{"compound": "Pd6AgZn", "space_group": "C2/m", "method": "r²SCAN", "field gradient Vzz (Ag) [×10²¹ V/m²]": -0.48, "field gradient's asymmetry (Ag)": 0.52, "field gradient Vzz (Zn) [×10²¹ V/m²]": 0.82, "field gradient's asymmetry (Zn)": 0.23, "quadrupole coupling size (Zn) [MHz]": 2.41, "highest NQR line (Zn) [MHz]": 0.716}
{"compound": "orthorhombic Au2Sb", "space_group": "Cmcm", "method": "r²SCAN", "field gradient Vzz (Sb) [×10²¹ V/m²]": -10.8, "field gradient's asymmetry (Sb)": 0.02, "quadrupole coupling size (Sb) [MHz]": 141, "highest NQR line (Sb) [MHz]": 42.4}
{"compound": "tetragonal MgRh2Sb", "space_group": "I4/mmm", "method": "r²SCAN", "field gradient Vzz (Sb) [×10²¹ V/m²]": -4.01, "field gradient's asymmetry (Sb)": 0.00, "quadrupole coupling size (Sb) [MHz]": 52.6, "highest NQR line (Sb) [MHz]": 15.8}
{"compound": "orthorhombic YZrIn2", "space_group": "Cmmm", "method": "r²SCAN", "field gradient Vzz (Y) [×10²¹ V/m²]": -3.57, "field gradient's asymmetry (Y)": 0.63, "field gradient Vzz (Zr) [×10²¹ V/m²]": -4.71, "field gradient's asymmetry (Zr)": 0.55, "quadrupole coupling size (Zr) [MHz]": 20.0, "highest NQR line (Zr) [MHz]": 5.71}
{"compound": "Cr2Mn4Zn3C3", "space_group": "C2/c", "method": "r²SCAN", "field gradient Vzz (Cr) [×10²¹ V/m²]": 2.27, "field gradient's asymmetry (Cr)": 0.67, "quadrupole coupling size (Cr) [MHz]": 8.25, "highest NQR line (Cr) [MHz]": 4.42}
{"compound": "triclinic K2HgIn2I6", "space_group": "P-1", "method": "r²SCAN+rVV10", "field gradient Vzz (K) [×10²¹ V/m²]": 0.96, "field gradient's asymmetry (K)": 0.34, "quadrupole coupling size (K) [MHz]": 1.40, "highest NQR line (K) [MHz]": 0.713, "field gradient Vzz (In) [×10²¹ V/m²]": -16.0, "field gradient's asymmetry (In)": 0.20}
{"compound": "rhombohedral Ni3AgSi6", "space_group": "R-3m", "method": "r²SCAN", "field gradient Vzz (Ag) [×10²¹ V/m²]": -10.2, "field gradient's asymmetry (Ag)": 0.00}
{"compound": "C6H12ClCuNO5", "space_group": "Cc", "method": "r²SCAN+rVV10", "field gradient Vzz (N) [×10²¹ V/m²]": -6.70, "field gradient's asymmetry (N)": 0.35, "quadrupole coupling size (N) [MHz]": 3.31, "highest NQR line (N) [MHz]": 2.77, "field gradient Vzz (Cu) [×10²¹ V/m²]": -12.3, "field gradient's asymmetry (Cu)": 0.15}
{"compound": "rhombohedral Sc4RhPd2Ag", "space_group": "R-3m", "method": "r²SCAN", "field gradient Vzz (Rh) [×10²¹ V/m²]": 2.13, "field gradient's asymmetry (Rh)": 0.00, "field gradient Vzz (Pd) [×10²¹ V/m²]": -1.24, "field gradient's asymmetry (Pd)": 0.00, "quadrupole coupling size (Pd) [MHz]": 19.8, "highest NQR line (Pd) [MHz]": 5.93}
{"compound": "monoclinic Sc6BiP2Te3", "space_group": "C2/m", "method": "r²SCAN", "field gradient Vzz (Bi) [×10²¹ V/m²]": 8.39, "field gradient's asymmetry (Bi)": 0.11, "quadrupole coupling size (Bi) [MHz]": 85.6, "highest NQR line (Bi) [MHz]": 14.3, "field gradient Vzz (P) [×10²¹ V/m²]": -0.89, "field gradient's asymmetry (P)": 0.11}
{"compound": "monoclinic CsAgAsSe3", "space_group": "C2/m", "method": "r²SCAN+rVV10", "field gradient Vzz (As) [×10²¹ V/m²]": -1.97, "field gradient's asymmetry (As)": 0.09, "quadrupole coupling size (As) [MHz]": 14.8, "highest NQR line (As) [MHz]": 7.40}
{"compound": "rhombohedral CsK(BF4)2", "space_group": "R-3m", "method": "r²SCAN", "field gradient Vzz (Cs) [×10²¹ V/m²]": 2.40, "field gradient's asymmetry (Cs)": 0.00, "quadrupole coupling size (Cs) [MHz]": 0.199, "highest NQR line (Cs) [MHz]": 0.043, "field gradient Vzz (K) [×10²¹ V/m²]": -1.60, "field gradient's asymmetry (K)": 0.00}
{"compound": "cubic In7RhGeO8", "space_group": "F-43m", "method": "r²SCAN", "field gradient Vzz (Rh) [×10²¹ V/m²]": 0.00, "field gradient Vzz (Ge) [×10²¹ V/m²]": 0.00}
{"compound": "orthorhombic YZr", "space_group": "Pbcm", "method": "r²SCAN", "field gradient Vzz (Y) [×10²¹ V/m²]": 3.69, "field gradient's asymmetry (Y)": 0.98, "field gradient Vzz (Zr) [×10²¹ V/m²]": 3.31, "field gradient's asymmetry (Zr)": 0.51, "quadrupole coupling size (Zr) [MHz]": 14.1, "highest NQR line (Zr) [MHz]": 4.04}
{"compound": "cubic YbCu3Fe4O12", "space_group": "Im-3", "method": "r²SCAN+U", "field gradient Vzz (Cu) [×10²¹ V/m²]": -13.0, "field gradient's asymmetry (Cu)": 0.31, "quadrupole coupling size (Cu) [MHz]": 69.2, "highest NQR line (Cu) [MHz]": 35.1, "field gradient Vzz (Fe) [×10²¹ V/m²]": -0.99, "field gradient's asymmetry (Fe)": 0.30}
{"compound": "orthorhombic Ag4Te2SeS5", "space_group": "Amm2", "method": "r²SCAN+rVV10", "field gradient Vzz (Te) [×10²¹ V/m²]": -38.8, "field gradient's asymmetry (Te)": 0.74, "field gradient Vzz (Se) [×10²¹ V/m²]": 18.8, "field gradient's asymmetry (Se)": 0.24}
{"compound": "tetragonal GdRh2In", "space_group": "P4/mmm", "method": "r²SCAN", "field gradient Vzz (Gd) [×10²¹ V/m²]": 6.39, "field gradient's asymmetry (Gd)": 0.00, "quadrupole coupling size (Gd) [MHz]": 196, "highest NQR line (Gd) [MHz]": 98.1, "field gradient Vzz (Rh) [×10²¹ V/m²]": -5.69, "field gradient's asymmetry (Rh)": 0.30}
{"compound": "hexagonal BaMgZn", "space_group": "P-62m", "method": "r²SCAN", "field gradient Vzz (Mg) [×10²¹ V/m²]": -0.34, "field gradient's asymmetry (Mg)": 0.38, "quadrupole coupling size (Mg) [MHz]": 1.64, "highest NQR line (Mg) [MHz]": 0.478}
{"compound": "orthorhombic Sr3Zn3Al2", "space_group": "Cmcm", "method": "r²SCAN", "field gradient Vzz (Al) [×10²¹ V/m²]": 0.92, "field gradient's asymmetry (Al)": 0.70, "quadrupole coupling size (Al) [MHz]": 3.28, "highest NQR line (Al) [MHz]": 0.911}
{"compound": "triclinic C8H14N6S2Zn", "space_group": "P-1", "method": "r²SCAN+rVV10", "field gradient Vzz (Zn) [×10²¹ V/m²]": 7.46, "field gradient's asymmetry (Zn)": 0.32, "quadrupole coupling size (Zn) [MHz]": 22.0, "highest NQR line (Zn) [MHz]": 6.47}
{"compound": "monoclinic Na2Ba2B10O17(OH)2", "space_group": "C2", "method": "r²SCAN", "field gradient Vzz (Ba) [×10²¹ V/m²]": -11.2, "field gradient's asymmetry (Ba)": 0.15, "quadrupole coupling size (Ba) [MHz]": 64.0, "highest NQR line (Ba) [MHz]": 32.1, "field gradient Vzz (H) [×10²¹ V/m²]": 3.22, "field gradient's asymmetry (H)": 0.10}
{"compound": "VRh", "space_group": "Cmmm", "method": "r²SCAN", "field gradient Vzz (V) [×10²¹ V/m²]": -3.00, "field gradient's asymmetry (V)": 0.26, "quadrupole coupling size (V) [MHz]": 3.78, "highest NQR line (V) [MHz]": 0.804, "field gradient Vzz (Rh) [×10²¹ V/m²]": 0.75, "field gradient's asymmetry (Rh)": 0.62}
{"compound": "tetragonal ScPd6Pb", "space_group": "P4/mmm", "method": "r²SCAN", "field gradient Vzz (Sc) [×10²¹ V/m²]": 0.22, "field gradient's asymmetry (Sc)": 0.00, "quadrupole coupling size (Sc) [MHz]": 1.16, "highest NQR line (Sc) [MHz]": 0.248, "field gradient Vzz (Pb) [×10²¹ V/m²]": 2.93, "field gradient's asymmetry (Pb)": 0.00}
{"compound": "cubic Nb6VPt", "space_group": "Pm-3", "method": "r²SCAN", "field gradient Vzz (Nb) [×10²¹ V/m²]": 11.2, "field gradient's asymmetry (Nb)": 0.09, "quadrupole coupling size (Nb) [MHz]": 86.8, "highest NQR line (Nb) [MHz]": 14.5, "field gradient Vzz (V) [×10²¹ V/m²]": 0.00, "field gradient Vzz (Pt) [×10²¹ V/m²]": 0.00}
{"compound": "UOAt", "space_group": "P4/nmm", "method": "r²SCAN+rVV10", "field gradient Vzz (O) [×10²¹ V/m²]": 0.34, "field gradient's asymmetry (O)": 0.39, "quadrupole coupling size (O) [MHz]": 0.208, "highest NQR line (O) [MHz]": 0.061, "field gradient Vzz (At) [×10²¹ V/m²]": -5.33, "field gradient's asymmetry (At)": 0.34}
{"compound": "monoclinic La6As2PTe3", "space_group": "C2/m", "method": "r²SCAN+rVV10", "field gradient Vzz (As) [×10²¹ V/m²]": 1.07, "field gradient's asymmetry (As)": 0.12, "quadrupole coupling size (As) [MHz]": 8.05, "highest NQR line (As) [MHz]": 4.04, "field gradient Vzz (P) [×10²¹ V/m²]": 0.39, "field gradient's asymmetry (P)": 0.66}
{"compound": "tetragonal Cd2GeS4", "space_group": "I-42m", "method": "r²SCAN+rVV10", "field gradient Vzz (Cd) [×10²¹ V/m²]": 1.70, "field gradient's asymmetry (Cd)": 0.00, "field gradient Vzz (Ge) [×10²¹ V/m²]": 2.74, "field gradient's asymmetry (Ge)": 0.00, "quadrupole coupling size (Ge) [MHz]": 13.0, "highest NQR line (Ge) [MHz]": 2.17}
{"compound": "monoclinic Ba2GeSbAs", "space_group": "P2_1/m", "method": "r²SCAN+rVV10", "field gradient Vzz (Ge) [×10²¹ V/m²]": -10.2, "field gradient's asymmetry (Ge)": 0.65, "quadrupole coupling size (Ge) [MHz]": 48.4, "highest NQR line (Ge) [MHz]": 7.78, "field gradient Vzz (Sb) [×10²¹ V/m²]": 27.9, "field gradient's asymmetry (Sb)": 0.89}
{"compound": "triclinic Cs2TiTe2Se", "space_group": "P-1", "method": "r²SCAN+rVV10", "field gradient Vzz (Ti) [×10²¹ V/m²]": 3.82, "field gradient's asymmetry (Ti)": 0.09, "quadrupole coupling size (Ti) [MHz]": 22.8, "highest NQR line (Ti) [MHz]": 4.89, "field gradient Vzz (Se) [×10²¹ V/m²]": 3.00, "field gradient's asymmetry (Se)": 0.91}
{"compound": "monoclinic Bi2CuRuO6", "space_group": "P2_1/c", "method": "r²SCAN+U", "field gradient Vzz (Bi) [×10²¹ V/m²]": 6.73, "field gradient's asymmetry (Bi)": 0.79, "quadrupole coupling size (Bi) [MHz]": 68.6, "highest NQR line (Bi) [MHz]": 10.8, "field gradient Vzz (Cu) [×10²¹ V/m²]": 4.32, "field gradient's asymmetry (Cu)": 0.87}
{"compound": "VNi4Pt4", "space_group": "P1", "method": "r²SCAN", "field gradient Vzz (V) [×10²¹ V/m²]": 1.35, "field gradient's asymmetry (V)": 0.43, "quadrupole coupling size (V) [MHz]": 1.69, "highest NQR line (V) [MHz]": 0.356}
{"compound": "YMg2CuAu4", "space_group": "R-3m", "method": "r²SCAN", "field gradient Vzz (Y) [×10²¹ V/m²]": -1.43, "field gradient's asymmetry (Y)": 0.00, "field gradient Vzz (Mg) [×10²¹ V/m²]": 1.40, "field gradient's asymmetry (Mg)": 0.00, "quadrupole coupling size (Mg) [MHz]": 6.72, "highest NQR line (Mg) [MHz]": 2.02}